Computed values

We ran B3LYP-D4/C-PCM with no outer waters on aqueous-phase [Co(NO₃)₂(H₂O)₄]+ (octahedral, singlet, ligand bound by 2 O; ligand, in any protonation state: nitrate) and found that its min. Co–O bond length (ligand O) is 1.905 Å, its longest Co–O(ligand) bond length is 1.913 Å, its length of the shortest Co–OH₂ bond is 1.908 Å and its Co–H2O bond length (max) is 1.931 Å.